{"formula": "sinoite (Si2N2O)", "case": "Cu dopant on a Si site (Cu_Si), charge 0, spin 3/2, about C1 symmetry, nucleus: N with 2 Si at 1.75 to 1.77 Å and 1 Cu at 1.89 Å, 1.89 Å from the atom with the most spin", "xc": "HSE", "smallest-magnitude principal value of the ¹⁴N hyperfine tensor [MHz]": 7.87, "¹⁴N principal hyperfine coupling constant (middle by magnitude) [MHz]": 16.4, "¹⁴N HFC tensor principal value of greatest magnitude [MHz]": 43.2, "part of the ¹⁴N hyperfine constant a_iso due to core-electron spin polarization [MHz]": -14.1}
{"formula": "wurtzite GaN", "sg": "P63mc", "case": "Si on Ga's site next to a vacancy of Ga, charge -1, spin 1/2, about C1 symmetry, nucleus: N with 3 Ga at 1.92 to 1.93 Å, with the most spin", "xc": "HSE", "smallest-magnitude principal value of the ¹⁴N hyperfine tensor [MHz]": -1.36, "¹⁴N principal hyperfine coupling constant (middle by magnitude) [MHz]": -1.43, "¹⁴N HFC tensor principal value of greatest magnitude [MHz]": 115, "part of the ¹⁴N hyperfine constant a_iso due to core-electron spin polarization [MHz]": -39.5}
{"formula": "beta-Si3N4", "sg": "P63/m", "case": "vacancy of N, charge +2, spin 1/2, on the N site with 3 Si at a mean 1.73 Å, about Cs symmetry, nucleus: N with 3 Si at 1.68 to 1.76 Å, 1.68 Å from the atom with the most spin, mean of 4 alike", "xc": "HSE", "remark": "this charge is never the stable one", "smallest-magnitude principal value of the ¹⁴N hyperfine tensor [MHz]": 3.23, "¹⁴N principal hyperfine coupling constant (middle by magnitude) [MHz]": 3.28, "¹⁴N HFC tensor principal value of greatest magnitude [MHz]": 6.87, "part of the ¹⁴N hyperfine constant a_iso due to core-electron spin polarization [MHz]": -1.00}
{"formula": "wurtzite AlN", "sg": "P63mc", "case": "O on N's site next to a vacancy of Al, charge -1, spin 1/2, about C1 symmetry, nucleus: N with 4 Al at 1.88 to 1.90 Å, 2.9 Å from the atom with the most spin", "xc": "HSE", "smallest-magnitude principal value of the ¹⁴N hyperfine tensor [MHz]": 1.56, "¹⁴N principal hyperfine coupling constant (middle by magnitude) [MHz]": 1.56, "¹⁴N HFC tensor principal value of greatest magnitude [MHz]": 6.83, "part of the ¹⁴N hyperfine constant a_iso due to core-electron spin polarization [MHz]": -1.57}